Relaxed structures from a DFT study of these cases:
- a 2-atom Nb cluster on graphene
- a single Nb adatom on graphene
- a 3-atom Nb cluster on graphene
- a 4-atom Nb cluster on graphene
- a 5-atom Nb cluster on graphene
- a 6-atom Nb cluster on graphene

They can include metastable forms and reference structures, such as a clean host or a free molecule. Learned potentials proposed many of the starting structures, and made any amorphous part.

A slab (C50Nb5), relaxed in rev-vdW-DF2:
55
Lattice="12.3195 0 0 6.1598 10.669 0 0 0 18.5679" pbc="T T F"
C 2.459 0.011 1.717
C 3.693 0.73 1.676
C 9.853 8.517 1.675
C 8.618 9.235 1.717
C 4.936 0.005 1.765
C 11.096 9.241 1.764
C 1.22 0.713 1.92
C 6.169 0.718 1.934
C 3.699 2.144 1.887
C 9.858 7.103 1.886
C 7.38 8.534 1.92
C 12.329 8.528 1.932
C 7.392 0.004 2.047
C 6.166 2.144 1.983
C 13.546 2.134 2.03
C 2.465 2.848 2.027
C 4.936 2.855 1.977
C 8.625 6.398 2.026
C 11.096 6.392 1.975
C 7.386 7.113 2.03
C 12.326 7.103 1.981
C 6.147 9.249 1.98
C 13.552 9.242 2.046
C 18.467 10.667 1.98
C 9.852 0 2.104
C 8.626 0.714 2.105
C 11.084 0.711 2.069
C 8.625 2.134 2.102
C 11.086 2.133 2.098
C 7.393 2.847 2.073
C 9.855 2.845 2.115
C 12.316 2.845 2.1
C 2.466 4.272 2.101
C 4.93 4.268 2.071
C 7.393 4.269 2.105
C 9.855 4.266 2.098
C 12.321 4.266 2.104
C 3.696 4.981 2.098
C 6.161 4.98 2.104
C 8.626 4.974 2.101
C 11.09 4.978 2.071
C 13.553 4.978 2.104
C 3.696 6.402 2.115
C 6.156 6.401 2.1
C 13.553 6.4 2.072
C 4.926 7.113 2.098
C 14.785 7.112 2.102
C 14.786 8.532 2.105
C 17.244 8.536 2.069
C 16.012 9.246 2.104
Nb 2.941 0.702 3.915
Nb 9.099 8.54 3.913
Nb 11.358 9.955 4.034
Nb 7.769 9.956 5.674
Nb 10.041 9.954 6.081

A slab (C50Nb6, net moment 0.2 μB), relaxed in r2SCAN+rVV10:
56
Lattice="12.2745 0 0 6.1372 10.63 0 0 0 18.5" pbc="T T F"
C 11.031 6.369 1.615
C 12.29 7.096 1.615
C 11.042 4.949 1.748
C 13.514 6.377 1.748
C 9.807 7.088 1.747
C 12.28 8.516 1.746
C 12.282 4.233 1.782
C 13.514 4.944 1.782
C 9.807 8.521 1.78
C 11.039 9.232 1.78
C 4.912 0.013 1.984
C 7.366 0.011 2.046
C 6.144 0.716 2.047
C 11.041 2.118 2.048
C 9.819 2.823 2.046
C 12.272 2.822 1.985
C 2.467 4.248 1.985
C 9.82 4.247 1.964
C 3.692 4.962 2.048
C 8.594 4.962 2.044
C 3.692 6.373 2.046
C 8.588 6.381 1.963
C 7.354 7.091 2.046
C 14.734 7.084 1.964
C 7.355 8.502 2.047
C 14.727 8.503 2.043
C 8.58 9.217 1.984
C 13.501 9.218 1.963
C 2.451 0.003 2.07
C 1.224 0.707 2.112
C 3.682 0.714 2.07
C 8.589 0.708 2.106
C 11.043 0.704 2.115
C 1.228 2.121 2.071
C 3.686 2.128 2.112
C 6.142 2.131 2.115
C 8.596 2.126 2.106
C 2.459 2.832 2.071
C 4.915 2.837 2.12
C 7.368 2.838 2.127
C 4.916 4.253 2.115
C 7.364 4.252 2.131
C 6.142 4.961 2.127
C 6.139 6.38 2.106
C 4.908 7.083 2.106
C 17.18 8.503 2.127
C 6.131 9.211 2.115
C 15.957 9.213 2.131
C 15.954 10.626 2.127
C 18.407 10.627 2.12
Nb 10.433 6.026 3.869
Nb 12.887 7.442 3.87
Nb 12.802 4.755 4.075
Nb 10.517 8.714 4.072
Nb 12.241 5.728 6.066
Nb 11.077 7.744 6.065

A slab (C50Nb6, net moment 2 μB), relaxed in r2SCAN+rVV10:
56
Lattice="12.2745 0 0 6.1372 10.63 0 0 0 18.5" pbc="T T F"
C 4.91 0.021 1.945
C 11.047 4.939 1.946
C 11.042 6.365 1.902
C 13.52 6.367 1.944
C 9.805 7.078 1.857
C 12.288 7.085 1.902
C 9.806 8.506 1.902
C 12.289 8.512 1.856
C 8.574 9.223 1.946
C 11.052 9.225 1.902
C 2.445 0.007 2.022
C 7.371 0.012 1.994
C 9.819 0 2.033
C 12.269 0.003 2.042
C 3.681 0.72 2.021
C 6.147 0.727 1.978
C 8.595 0.711 2.027
C 11.045 0.708 2.045
C 6.14 2.129 2.018
C 8.589 2.127 2.029
C 11.048 2.12 2.042
C 4.909 2.841 2.041
C 7.366 2.834 2.029
C 9.817 2.831 2.019
C 7.361 4.25 2.028
C 9.81 4.234 1.979
C 12.276 4.24 2.021
C 4.912 4.253 2.045
C 8.587 4.948 1.995
C 3.687 4.957 2.041
C 6.137 4.961 2.033
C 13.512 4.953 2.022
C 3.687 6.379 2.018
C 6.134 6.376 2.028
C 8.578 6.37 1.96
C 4.91 7.089 2.029
C 7.351 7.088 1.995
C 14.75 7.085 1.978
C 4.909 8.502 2.029
C 7.344 8.505 1.979
C 14.743 8.502 1.994
C 6.132 9.212 2.019
C 13.516 9.221 1.959
C 15.96 9.215 2.027
C 1.213 0.715 2.059
C 3.684 2.141 2.059
C 13.498 2.124 2.074
C 2.459 2.837 2.074
C 12.273 2.819 2.059
C 2.469 4.245 2.059
Nb 12.112 5.953 4.009
Nb 9.984 9.638 4.009
Nb 9.791 7.069 4.196
Nb 12.305 8.522 4.195
Nb 11.609 6.828 6.365
Nb 10.49 8.765 6.365

A slab (C50Nb6, net moment 2 μB), relaxed in r2SCAN+rVV10:
56
Lattice="12.2745 0 0 6.1372 10.63 0 0 0 18.5" pbc="T T F"
C 3.683 2.151 1.847
C 2.447 0.012 1.892
C 4.931 0.004 1.915
C 1.208 0.721 1.922
C 2.445 2.849 1.902
C 14.721 4.264 1.923
C 3.681 4.968 1.929
C 15.954 6.377 1.945
C 14.727 7.084 1.95
C 11.068 9.21 1.932
C 12.256 0.007 1.973
C 3.688 0.724 1.971
C 6.159 0.718 1.985
C 8.597 0.707 2.046
C 11.038 0.712 2.019
C 6.151 2.132 2.008
C 11.044 2.127 2.035
C 13.489 2.135 1.951
C 4.919 2.845 1.954
C 12.264 2.839 2.002
C 4.912 4.265 1.968
C 12.271 4.253 2.004
C 6.131 4.961 2.029
C 13.5 4.962 1.963
C 6.115 6.367 2.032
C 13.507 6.376 1.962
C 4.905 7.078 1.98
C 12.28 7.079 1.986
C 7.345 8.501 1.992
C 9.834 8.502 1.972
C 12.292 8.494 1.951
C 14.73 8.503 1.977
C 17.174 8.507 1.993
C 6.112 9.215 1.967
C 13.515 9.208 1.973
C 15.953 9.216 2.002
C 13.52 10.628 2.012
C 15.956 10.628 2.028
C 8.595 2.123 2.071
C 7.372 2.833 2.067
C 9.819 2.83 2.075
C 7.366 4.244 2.087
C 9.822 4.24 2.098
C 8.589 4.934 2.119
C 11.053 4.953 2.058
C 8.589 6.359 2.126
C 11.063 6.365 2.066
C 7.355 7.078 2.133
C 8.593 9.217 2.058
C 9.83 7.072 2.151
Nb 2.219 0.164 4.111
Nb 3.802 2.184 4.12
Nb 5.071 0.278 4.203
Nb 7.243 8.527 4.242
Nb 9.99 8.586 4.177
Nb 8.537 6.58 4.375

A slab (C50Nb6, net moment 0.3 μB), relaxed in r2SCAN+rVV10:
56
Lattice="12.2745 0 0 6.1372 10.63 0 0 0 18.5" pbc="T T F"
C 11.031 6.368 1.592
C 12.291 7.096 1.592
C 11.04 4.948 1.73
C 13.516 6.377 1.73
C 9.805 7.087 1.729
C 12.281 8.517 1.729
C 12.283 4.234 1.779
C 13.514 4.945 1.779
C 9.808 8.52 1.779
C 11.039 9.231 1.779
C 4.912 0.013 1.989
C 7.366 0.013 2.045
C 9.818 2.822 2.045
C 12.272 2.822 1.989
C 2.467 4.248 1.989
C 9.82 4.246 1.955
C 8.595 4.962 2.038
C 3.694 6.373 2.045
C 8.587 6.381 1.955
C 7.354 7.092 2.045
C 14.735 7.083 1.955
C 14.727 8.502 2.036
C 8.58 9.217 1.989
C 13.502 9.219 1.955
C 2.451 0.002 2.083
C 1.225 0.707 2.127
C 3.683 0.713 2.083
C 6.143 0.716 2.051
C 8.589 0.708 2.108
C 11.043 0.704 2.122
C 1.227 2.122 2.083
C 3.685 2.127 2.126
C 6.141 2.13 2.122
C 8.596 2.126 2.108
C 11.042 2.119 2.051
C 2.459 2.833 2.083
C 4.913 2.837 2.129
C 7.367 2.838 2.131
C 4.915 4.253 2.122
C 7.364 4.251 2.133
C 3.691 4.962 2.051
C 6.142 4.961 2.131
C 6.14 6.381 2.108
C 4.908 7.084 2.108
C 7.356 8.503 2.05
C 17.18 8.504 2.131
C 6.132 9.212 2.122
C 15.958 9.213 2.133
C 15.955 10.626 2.131
C 18.408 10.628 2.129
Nb 10.438 6.027 3.836
Nb 12.884 7.439 3.836
Nb 12.813 4.737 4.065
Nb 10.508 8.729 4.064
Nb 12.247 5.717 6.032
Nb 11.074 7.749 6.032

A slab (C50Nb6, net moment 1.5 μB), relaxed in PBEsol:
56
Lattice="12.294 0 0 6.147 10.6469 0 0 0 18.5294" pbc="T T F"
C 3.687 2.154 1.807
C 2.453 0.013 1.86
C 4.94 0.005 1.896
C 1.209 0.723 1.908
C 3.695 0.727 1.941
C 13.51 2.141 1.94
C 2.447 2.857 1.881
C 14.745 4.271 1.914
C 3.687 4.979 1.925
C 15.979 6.389 1.945
C 14.751 7.096 1.946
C 12.311 8.505 1.948
C 11.086 9.224 1.925
C 12.277 0.007 1.975
C 6.171 0.718 1.986
C 11.056 0.713 2.029
C 6.16 2.134 2.032
C 11.061 2.13 2.047
C 4.924 2.848 1.966
C 12.283 2.844 2.004
C 4.917 4.274 1.981
C 12.291 4.259 2.008
C 13.52 4.971 1.96
C 6.125 6.377 2.05
C 13.529 6.385 1.96
C 4.913 7.09 1.987
C 12.299 7.088 1.988
C 7.36 8.514 1.981
C 9.849 8.515 1.958
C 14.755 8.516 1.976
C 17.202 8.52 2
C 6.124 9.229 1.973
C 8.607 9.233 2.043
C 13.536 9.221 1.968
C 15.979 9.229 2.006
C 13.543 10.642 2.013
C 15.982 10.644 2.038
C 8.611 0.708 2.058
C 8.608 2.126 2.096
C 7.382 2.837 2.098
C 9.834 2.835 2.098
C 9.838 4.247 2.122
C 7.375 4.252 2.118
C 8.602 4.942 2.145
C 6.139 4.969 2.053
C 11.07 4.961 2.074
C 8.602 6.369 2.132
C 11.082 6.374 2.081
C 7.367 7.091 2.144
C 9.846 7.085 2.173
Nb 2.242 0.202 4.038
Nb 3.82 2.22 4.023
Nb 5.076 0.28 4.142
Nb 10.005 8.631 4.136
Nb 7.277 8.579 4.198
Nb 8.57 6.623 4.342

A slab (C50Nb6, net moment 1.5 μB), relaxed in rev-vdW-DF2:
56
Lattice="12.3195 0 0 6.1598 10.669 0 0 0 18.5679" pbc="T T F"
C 2.46 0.012 1.914
C 4.949 0.003 1.946
C 1.213 0.725 1.942
C 3.694 2.157 1.874
C 2.451 2.863 1.901
C 14.775 4.278 1.913
C 3.696 4.987 1.925
C 13.548 4.981 1.948
C 13.556 6.399 1.945
C 16.013 6.401 1.935
C 14.781 7.11 1.934
C 12.336 8.524 1.947
C 11.108 9.243 1.946
C 12.303 0.007 1.986
C 3.702 0.727 1.991
C 6.183 0.719 2.009
C 8.629 0.709 2.049
C 11.079 0.714 2.023
C 6.173 2.139 2.037
C 11.085 2.135 2.036
C 13.539 2.146 1.95
C 12.309 2.85 1.996
C 4.936 2.854 1.993
C 4.928 4.282 1.984
C 12.316 4.269 1.994
C 6.153 4.979 2.043
C 6.139 6.391 2.04
C 4.923 7.105 1.979
C 12.324 7.104 1.976
C 7.374 8.533 2.02
C 9.868 8.534 1.993
C 14.785 8.533 1.965
C 17.238 8.538 1.993
C 6.136 9.25 1.985
C 13.563 9.241 1.965
C 16.012 9.248 1.995
C 13.57 10.664 2.015
C 16.015 10.666 2.028
C 8.626 2.131 2.082
C 7.398 2.843 2.086
C 9.854 2.841 2.08
C 7.392 4.261 2.104
C 9.858 4.256 2.103
C 8.621 4.954 2.132
C 11.092 4.972 2.056
C 8.62 6.384 2.147
C 11.103 6.388 2.067
C 7.381 7.104 2.147
C 8.625 9.251 2.077
C 9.867 7.098 2.17
Nb 2.251 0.184 4.122
Nb 3.838 2.2 4.136
Nb 5.1 0.269 4.237
Nb 10.03 8.628 4.203
Nb 7.284 8.572 4.279
Nb 8.58 6.616 4.411

A slab (C50Nb6), relaxed in PBEsol:
56
Lattice="12.294 0 0 6.147 10.6469 0 0 0 18.5294" pbc="T T F"
C 11.047 6.378 1.56
C 12.311 7.108 1.561
C 11.058 4.955 1.709
C 13.538 6.387 1.709
C 9.82 7.099 1.709
C 12.301 8.531 1.709
C 12.303 4.239 1.752
C 13.537 4.951 1.752
C 9.822 8.535 1.752
C 11.056 9.247 1.752
C 4.92 0.012 1.991
C 12.292 2.828 1.992
C 2.47 4.255 1.991
C 9.838 4.254 1.962
C 8.604 6.393 1.961
C 14.756 7.093 1.963
C 14.747 8.514 2.048
C 8.595 9.231 1.991
C 13.52 9.232 1.963
C 2.455 0.002 2.086
C 7.377 0.013 2.056
C 1.227 0.708 2.134
C 3.688 0.714 2.086
C 6.153 0.717 2.06
C 8.602 0.709 2.123
C 11.061 0.705 2.134
C 1.229 2.125 2.086
C 3.69 2.131 2.134
C 6.151 2.134 2.134
C 8.61 2.13 2.123
C 11.059 2.122 2.06
C 2.462 2.837 2.086
C 4.922 2.842 2.14
C 7.38 2.844 2.148
C 9.835 2.827 2.056
C 4.924 4.26 2.135
C 3.697 4.97 2.06
C 6.152 4.969 2.148
C 8.611 4.972 2.052
C 3.7 6.382 2.057
C 6.15 6.392 2.123
C 4.915 7.095 2.123
C 7.366 7.104 2.056
C 7.367 8.516 2.06
C 17.206 8.517 2.147
C 6.141 9.226 2.134
C 15.979 10.642 2.147
C 18.436 10.644 2.14
C 7.377 4.259 2.152
C 15.981 9.227 2.151
Nb 10.452 6.035 3.772
Nb 12.907 7.452 3.772
Nb 12.834 4.744 3.99
Nb 10.525 8.743 3.989
Nb 12.262 5.734 5.944
Nb 11.096 7.753 5.944

A slab (C50Nb6), relaxed in rev-vdW-DF2:
56
Lattice="12.3195 0 0 6.1598 10.669 0 0 0 18.5679" pbc="T T F"
C 11.071 6.392 1.606
C 12.336 7.122 1.606
C 11.08 4.967 1.738
C 13.566 6.402 1.738
C 9.841 7.112 1.738
C 12.328 8.547 1.738
C 12.326 4.251 1.784
C 13.563 4.965 1.784
C 9.844 8.549 1.784
C 11.081 9.264 1.784
C 4.93 0.012 1.991
C 12.317 2.833 1.991
C 2.475 4.263 1.991
C 9.856 4.263 1.967
C 8.62 6.404 1.966
C 14.788 7.109 1.968
C 14.781 8.534 2.05
C 8.612 9.251 1.991
C 13.551 9.252 1.968
C 2.46 0.002 2.078
C 7.392 0.012 2.055
C 1.23 0.71 2.122
C 3.696 0.715 2.078
C 6.165 0.718 2.057
C 8.62 0.711 2.12
C 11.084 0.707 2.129
C 1.232 2.13 2.078
C 3.698 2.135 2.122
C 6.163 2.138 2.129
C 8.628 2.135 2.12
C 11.082 2.127 2.057
C 2.467 2.843 2.078
C 4.932 2.847 2.133
C 7.394 2.849 2.143
C 9.855 2.834 2.055
C 4.933 4.268 2.129
C 7.391 4.267 2.146
C 3.704 4.98 2.057
C 6.164 4.979 2.143
C 8.626 4.98 2.052
C 3.706 6.396 2.056
C 6.162 6.405 2.12
C 4.926 7.11 2.12
C 7.381 7.118 2.055
C 7.383 8.534 2.057
C 17.243 8.535 2.143
C 6.154 9.245 2.129
C 16.016 9.247 2.146
C 16.013 10.666 2.143
C 18.475 10.667 2.133
Nb 10.475 6.048 3.849
Nb 12.932 7.467 3.85
Nb 12.859 4.755 4.065
Nb 10.548 8.759 4.064
Nb 12.292 5.739 6.041
Nb 11.115 7.777 6.04
